Relaxed structures from a DFT study of the W vacancy on Si-terminated C11b WSi2(112)

They can include metastable forms and reference structures, such as a clean host or a free molecule. Learned potentials proposed many of the starting structures, and made any amorphous part.

A slab (Si140W55), relaxed in r2SCAN with the first 84 atoms held:
195
Lattice="18.058 4.5416 0 -9.029 13.6248 0 0 0 24" pbc="T T F"
Si -1.168 2.271 6.5
Si 3.346 2.271 6.5
Si 7.861 2.271 6.5
Si -1.168 6.812 6.5
Si 3.346 6.812 6.5
Si 7.861 6.812 6.5
Si 12.375 6.812 6.5
Si -5.683 11.354 6.5
Si -1.168 11.354 6.5
Si 3.346 11.354 6.5
Si 7.861 11.354 6.5
Si 12.375 11.354 6.5
Si 3.346 15.896 6.5
Si 7.861 15.896 6.5
Si -2.313 4.542 7.166
Si 2.202 4.542 7.166
Si 6.716 4.542 7.166
Si 11.231 4.542 7.166
Si 15.745 4.542 7.166
Si -2.313 9.083 7.166
Si 2.202 9.083 7.166
Si 6.716 9.083 7.166
Si 11.231 9.083 7.166
Si -6.827 13.625 7.166
Si -2.313 13.625 7.166
Si 2.202 13.625 7.166
Si 6.716 13.625 7.166
Si 11.231 13.625 7.166
W 1.088 2.271 7.814
W 5.602 2.271 7.814
W -3.427 6.812 7.814
W 1.088 6.812 7.814
W 5.602 6.812 7.814
W 10.117 6.812 7.814
W 14.631 6.812 7.814
W -3.427 11.354 7.814
W 1.088 11.354 7.814
W 5.602 11.354 7.814
W 10.117 11.354 7.814
W 1.088 15.896 7.814
W 5.602 15.896 7.814
W 10.117 15.896 7.814
Si -0.026 4.542 8.463
Si 4.489 4.542 8.463
Si 9.003 4.542 8.463
Si 13.518 4.542 8.463
Si 18.032 4.542 8.463
Si -4.54 9.083 8.463
Si -0.026 9.083 8.463
Si 4.489 9.083 8.463
Si 9.003 9.083 8.463
Si 13.518 9.083 8.463
Si -4.541 13.625 8.463
Si -0.026 13.625 8.463
Si 4.489 13.625 8.463
Si 9.003 13.625 8.463
Si -1.171 2.271 9.129
Si 3.344 2.271 9.129
Si 7.859 2.271 9.129
Si -1.171 6.812 9.129
Si 3.344 6.812 9.129
Si 7.859 6.812 9.129
Si 12.373 6.812 9.129
Si -5.685 11.354 9.129
Si -1.171 11.354 9.129
Si 3.344 11.354 9.129
Si 7.859 11.354 9.129
Si 12.373 11.354 9.129
Si 3.344 15.896 9.129
Si 7.859 15.896 9.129
W -2.284 4.542 9.777
W 2.23 4.542 9.777
W 6.745 4.542 9.777
W 11.259 4.542 9.777
W 15.774 4.542 9.777
W -2.284 9.083 9.777
W 2.23 9.083 9.777
W 6.745 9.083 9.777
W 11.259 9.083 9.777
W -6.799 13.625 9.777
W -2.284 13.625 9.777
W 2.23 13.625 9.777
W 6.745 13.625 9.777
W 11.259 13.625 9.777
Si 1.096 2.264 10.419
Si 5.618 2.277 10.425
Si -3.424 6.808 10.414
Si 1.096 6.821 10.426
Si 5.612 6.815 10.428
Si 10.127 6.81 10.429
Si 14.64 6.816 10.425
Si -3.413 11.357 10.381
Si 1.098 11.364 10.424
Si 5.608 11.358 10.418
Si 10.118 11.362 10.399
Si 1.096 15.895 10.436
Si 5.609 15.904 10.426
Si 10.121 15.898 10.412
Si 0.004 0 11.134
Si -0.045 4.547 11.099
Si 4.481 4.55 11.105
Si 8.993 4.532 11.098
Si 13.51 4.54 11.102
Si -4.569 9.075 11.093
Si -0.027 9.096 11.092
Si 4.479 9.084 11.098
Si 8.989 9.066 11.092
Si 13.51 9.073 11.105
Si -0.051 13.624 11.104
Si 4.476 13.628 11.097
Si 9.018 13.633 11.105
Si -4.543 13.662 11.09
W 3.351 2.278 11.735
W 7.87 2.276 11.734
W -1.172 6.819 11.743
W 3.347 6.821 11.744
W 7.865 6.803 11.742
W 12.383 6.808 11.75
W -5.663 11.341 11.698
W -1.183 11.346 11.735
W 12.38 11.344 11.728
W 3.356 11.353 11.742
W 3.354 15.896 11.746
W 7.879 15.905 11.748
W -1.16 2.281 11.755
W 7.869 11.34 11.781
Si 6.717 4.538 12.337
Si 11.235 4.54 12.344
Si 2.201 4.576 12.322
Si 15.763 4.555 12.347
Si -2.27 9.104 12.303
Si 2.202 9.105 12.341
Si 6.715 9.084 12.349
Si 2.19 13.635 12.337
Si 6.729 13.643 12.333
Si -2.318 4.574 12.36
Si 11.229 9.073 12.351
Si 11.347 13.585 12.417
Si -6.673 13.612 12.495
Si -2.295 13.652 12.49
Si -3.424 11.473 12.975
Si 1.114 2.259 13.125
Si 10.137 11.305 13.058
Si 5.587 2.235 13.164
Si -3.439 6.836 13.156
Si 1.148 6.802 13.218
Si 5.636 6.777 13.218
Si 10.149 6.775 13.208
Si 14.663 6.808 13.212
Si 1.135 11.33 13.223
Si 5.612 11.327 13.178
Si 1.112 15.875 13.239
Si 5.65 15.884 13.226
Si 10.094 15.861 13.212
W 8.946 9.046 13.638
W -0.082 9.107 13.633
W -0.029 13.608 13.636
W 4.444 13.63 13.646
W 8.983 13.586 13.625
W 4.426 4.548 13.657
W 8.95 4.535 13.651
W 13.48 4.546 13.654
W -0.082 4.552 13.658
W 18.008 4.56 13.671
W 4.443 9.08 13.651
W 13.448 9.116 13.674
Si 3.435 2.087 14.342
Si 7.909 6.739 14.342
Si -1.059 6.821 14.313
Si 12.431 6.757 14.347
Si 3.397 11.299 14.334
Si 12.326 11.415 14.322
W -5.611 11.644 14.287
Si 3.401 15.844 14.334
Si 7.833 2.091 14.364
Si -1.114 2.229 14.355
Si 3.398 6.77 14.352
Si 7.95 11.282 14.439
Si -1.136 11.389 14.392
Si 7.906 15.833 14.363
Si -2.612 8.768 14.596
Si 2.123 4.148 14.72
Si 6.635 4.149 14.757
Si -2.428 4.216 14.809
Si 11.141 4.23 14.801
Si 15.687 4.286 14.797
Si 6.618 8.714 14.799
Si 11.141 8.744 14.81
Si 2.09 8.789 14.798
Si 2.123 13.325 14.795
Si 6.626 13.279 14.759
Si 11.214 14.135 14.851
Si -6.865 13.651 14.988
Si -3.466 10.921 15.322
Si 10.185 11.986 15.501

A slab (Si140W55), relaxed in r2SCAN with the first 84 atoms held:
195
Lattice="18.058 4.5416 0 -9.029 13.6248 0 0 0 24" pbc="T T F"
Si -1.168 2.271 6.5
Si 3.346 2.271 6.5
Si 7.861 2.271 6.5
Si -1.168 6.812 6.5
Si 3.346 6.812 6.5
Si 7.861 6.812 6.5
Si 12.375 6.812 6.5
Si -5.683 11.354 6.5
Si -1.168 11.354 6.5
Si 3.346 11.354 6.5
Si 7.861 11.354 6.5
Si 12.375 11.354 6.5
Si 3.346 15.896 6.5
Si 7.861 15.896 6.5
Si -2.313 4.542 7.166
Si 2.202 4.542 7.166
Si 6.716 4.542 7.166
Si 11.231 4.542 7.166
Si 15.745 4.542 7.166
Si -2.313 9.083 7.166
Si 2.202 9.083 7.166
Si 6.716 9.083 7.166
Si 11.231 9.083 7.166
Si -6.827 13.625 7.166
Si -2.313 13.625 7.166
Si 2.202 13.625 7.166
Si 6.716 13.625 7.166
Si 11.231 13.625 7.166
W 1.088 2.271 7.814
W 5.602 2.271 7.814
W -3.427 6.812 7.814
W 1.088 6.812 7.814
W 5.602 6.812 7.814
W 10.117 6.812 7.814
W 14.631 6.812 7.814
W -3.427 11.354 7.814
W 1.088 11.354 7.814
W 5.602 11.354 7.814
W 10.117 11.354 7.814
W 1.088 15.896 7.814
W 5.602 15.896 7.814
W 10.117 15.896 7.814
Si -0.026 4.542 8.463
Si 4.489 4.542 8.463
Si 9.003 4.542 8.463
Si 13.518 4.542 8.463
Si 18.032 4.542 8.463
Si -4.54 9.083 8.463
Si -0.026 9.083 8.463
Si 4.489 9.083 8.463
Si 9.003 9.083 8.463
Si 13.518 9.083 8.463
Si -4.541 13.625 8.463
Si -0.026 13.625 8.463
Si 4.489 13.625 8.463
Si 9.003 13.625 8.463
Si -1.171 2.271 9.129
Si 3.344 2.271 9.129
Si 7.859 2.271 9.129
Si -1.171 6.812 9.129
Si 3.344 6.812 9.129
Si 7.859 6.812 9.129
Si 12.373 6.812 9.129
Si -5.685 11.354 9.129
Si -1.171 11.354 9.129
Si 3.344 11.354 9.129
Si 7.859 11.354 9.129
Si 12.373 11.354 9.129
Si 3.344 15.896 9.129
Si 7.859 15.896 9.129
W -2.284 4.542 9.777
W 2.23 4.542 9.777
W 6.745 4.542 9.777
W 11.259 4.542 9.777
W 15.774 4.542 9.777
W -2.284 9.083 9.777
W 2.23 9.083 9.777
W 6.745 9.083 9.777
W 11.259 9.083 9.777
W -6.799 13.625 9.777
W -2.284 13.625 9.777
W 2.23 13.625 9.777
W 6.745 13.625 9.777
W 11.259 13.625 9.777
Si 1.1 2.278 10.434
Si 5.617 2.283 10.426
Si -3.42 6.8 10.417
Si 1.103 6.814 10.423
Si 5.612 6.817 10.427
Si 10.128 6.808 10.424
Si 14.644 6.813 10.431
Si -3.42 11.366 10.428
Si 1.085 11.36 10.421
Si 5.593 11.364 10.396
Si 10.116 11.359 10.383
Si 1.096 15.895 10.422
Si 5.608 15.89 10.414
Si 10.127 15.904 10.42
Si -0.034 4.535 11.101
Si 8.996 4.534 11.095
Si 13.508 4.539 11.098
Si 4.485 4.551 11.098
Si 8.985 9.049 11.083
Si -4.529 9.098 11.061
Si -0.029 9.083 11.096
Si 4.48 9.078 11.102
Si 13.511 9.082 11.099
Si -0.038 13.617 11.101
Si 4.498 13.626 11.108
Si 8.956 13.644 11.06
Si -4.531 13.651 11.088
Si 8.994 18.155 11.115
W -1.155 2.265 11.746
W 3.359 2.288 11.742
W 7.874 2.271 11.744
W -1.157 6.808 11.722
W 3.354 6.811 11.746
W 7.862 6.792 11.732
W -5.655 11.395 11.729
W 3.346 11.355 11.735
W 3.354 15.892 11.745
W 7.869 15.887 11.719
W 12.373 6.802 11.768
W -1.182 11.342 11.752
W 12.383 11.343 11.774
W 7.848 11.356 11.754
Si 11.434 13.706 12.248
Si 2.208 4.543 12.344
Si 6.724 4.544 12.346
Si 11.238 4.54 12.347
Si 15.769 4.537 12.349
Si 2.202 9.095 12.343
Si -2.304 13.633 12.341
Si 2.207 13.629 12.345
Si -6.829 13.737 12.309
Si -2.3 4.558 12.354
Si 11.25 9.047 12.385
Si -2.257 9.075 12.375
Si 6.732 9.105 12.368
Si 6.79 13.636 12.459
Si 10.079 11.19 12.888
Si -3.387 6.814 13.121
Si 5.567 11.347 13.077
Si 5.619 15.901 13.133
Si 5.652 2.266 13.207
Si 1.149 6.785 13.223
Si 5.643 6.79 13.214
Si 10.129 6.795 13.185
Si 14.682 6.782 13.18
Si 1.141 11.345 13.246
Si 1.132 15.868 13.216
Si 1.135 2.223 13.284
Si -3.462 11.355 13.272
Si 9.938 15.46 13.282
W 4.449 4.545 13.649
W 8.967 4.534 13.649
W 8.955 9.024 13.649
W -0.054 9.084 13.636
W -0.069 13.623 13.649
W 4.457 13.628 13.644
W -4.544 13.694 13.611
W -0.073 4.537 13.655
W 13.484 4.541 13.654
W 4.446 9.085 13.651
W 13.506 9.061 13.653
W 8.975 18.09 13.654
Si 8.358 12.412 14.109
Si -5.632 10.475 14.176
Si -1.102 2.161 14.336
Si 7.911 2.225 14.344
Si 7.914 6.731 14.338
Si -1.07 6.801 14.302
Si 3.402 6.766 14.348
Si -1.135 11.286 14.341
Si 3.415 11.315 14.334
Si 7.784 15.775 14.349
Si 3.423 2.215 14.38
Si 12.461 6.758 14.358
Si -6.751 12.688 14.436
W 10.894 12.909 14.403
Si 3.403 15.844 14.353
Si 12.589 11.189 14.585
Si -2.381 4.169 14.8
Si 2.119 4.196 14.794
Si 6.637 4.243 14.806
Si 11.156 4.243 14.803
Si 15.704 4.346 14.802
Si -2.641 8.709 14.759
Si 2.119 8.796 14.805
Si 6.643 8.755 14.782
Si -2.392 13.438 14.797
Si 2.145 13.386 14.805
Si 11.232 8.754 14.884
Si 6.609 13.728 14.977
Si 9.927 10.738 15.379
